Crystal & Space group & Functional & Result \\
\hline
intermetallic Sr$_{2}$Rh$_{2}$ZnIn & Ibam & r2SCAN & field gradient Vzz (Zn) 0.56 ×10²¹ V/m²; field gradient's asymmetry (Zn) 0.00; quadrupole coupling size (Zn) 1.67 MHz; highest NQR line (Zn) 0.500 MHz; field gradient Vzz (In) 2.08 ×10²¹ V/m²; field gradient's asymmetry (In) 0.55 \\
intermetallic Zr$_{2}$Pd$_{2}$In & P4/mbm & r2SCAN & electrons per atom (filled shells, Zr 4d) 2.9; band centre from the Fermi level (filled shells, Zr 4d) -2.42 eV; electrons per atom (filled shells, Pd 4d) 9.2; band centre from the Fermi level (filled shells, Pd 4d) -3.97 eV; electrons per atom (filled shells, In 5s) 1.2; band centre from the Fermi level (filled shells, In 5s) -6.01 eV \\
ScCo4Ru & F-43m & r2SCAN & wavelength (dip in reflectance) 480 nm; reflectance (dip in reflectance) 55 % \\
titanium copper aluminum carbide (Ti$_{4}$CuAlC$_{2}$) & P-6m2 & r2SCAN & net magnetic moment 0.08 μB per atom \\
CsRbK$_{2}$OCl$_{2}$ & I4mm & r²SCAN+rVV10 & distance to the next valence band 0.00 eV \\
Al$_2$Ni$_4$TaSc & P4/mmm & r2SCAN & computed band gap with spin-orbit coupling 0.00 eV \\
thulium nickel germanide (TmNiGe$_{2}$) & Cmcm & r2SCAN & formation energy -0.70 eV per atom \\
intermetallic Ca$_{2}$AgAu$_{3}$Zn$_{4}$ & P-4m2 & r2SCAN & states at Fermi level with spin-orbit coupling 0.38 per eV per atom \\
AgTiF6 & P-1 & r²SCAN shifted to the HSE06 gap & refractive index at long wavelengths 1.69; electronic permittivity 2.86; refractive index at 589 nm 1.74; birefringence at long wavelengths 0.149; birefringence at 589 nm 0.181; Abbe number 14 \\
yttrium gold aluminum silicide (YAu$_{4}$Al$_{8}$Si) & I4/mmm & r2SCAN & states at Fermi level with spin-orbit coupling 0.25 per eV per atom \\
intermetallic MgCo$_{6}$Zn$_{6}$ & Immm & r2SCAN & mean Bader basin volume (Mg) 6.0 Å³; mean Bader basin volume (Co) 13.2 Å³; mean Bader basin volume (Zn) 14.4 Å³ \\
intermetallic Ca$_{3}$AgGa$_{2}$ & P4/mmm & r2SCAN & nearest neighbours (Ca–Ga) 3.14 Å; nearest neighbours (Ca–Ag) 3.20 Å \\
C19H31ClN2O & P1 & r²SCAN with spin–orbit coupling & valence spin splitting 7 meV; conduction spin splitting 0.00 meV \\
calcium iridium silicide (Ca$_{2}$IrSi) & R3m & r²SCAN+rVV10 & nearest neighbours (Ir–Si) 2.35 Å; nearest neighbours (Ca–Ir) 3.08 Å; nearest neighbours (Ca–Si) 3.08 Å \\
palladium platinum boride (Pd$_{3}$PtB$_{2}$) & Pm & r2SCAN & elastic constant (C46) 3.1 GPa \\
C$_{14}$H$_{14}$N$_{4}$O$_{7}$ & P2$_{1}$ & r²SCAN+rVV10 & electrons per atom (filled shells, N 2p) 2.7; band centre from the valence band top (filled shells, N 2p) -6.59 eV \\
K3CuS2 & R-3c & r²SCAN+rVV10 & distance to the next valence band 0.00 eV \\
intermetallic Ca$_{2}$NiRh & R3m & r²SCAN+rVV10 & electrons per atom (filled shells, Ni 3d) 8.9; band centre from the Fermi level (filled shells, Ni 3d) -1.65 eV; electrons per atom (filled shells, Rh 4d) 8.8; band centre from the Fermi level (filled shells, Rh 4d) -2.22 eV \\
intermetallic Nb$_{4}$MnRh$_{5}$ & P4/mmm & r2SCAN & electrons per atom (filled shells, Nb 4d) 4.1; band centre from the Fermi level (filled shells, Nb 4d) -2.49 eV; electrons per atom (filled shells, Mn 3d) 5.5; band centre from the Fermi level (filled shells, Mn 3d) -2.97 eV; electrons per atom (filled shells, Rh 4d) 8.3; band centre from the Fermi level (filled shells, Rh 4d) -2.93 eV \\
ZrAsP & Pnma & r2SCAN & mean interband ε2 from 800 to 2500 nm 26 \\
intermetallic Ca$_{8}$Mg$_{2}$Ga & C2/m & r2SCAN & highest NQR line (Ga) 4.92 MHz \\
intermetallic Mg$_{14}$CrBi & Amm2 & r2SCAN & mean Bader charge (Cr) -2.86 e; mean Bader charge (Bi) -2.28 e \\
sodium zinc rhodium oxide (Na$_{3}$Zn$_{2}$RhO$_{6}$) & C2/m & HSE06 & computed least direct gap 1.10 eV \\
Ba2AlF7 & C2/c & r2SCAN & energy above hull 78 meV/atom; cohesive energy 5.42 eV/atom; density 4.52 g/cm³ \\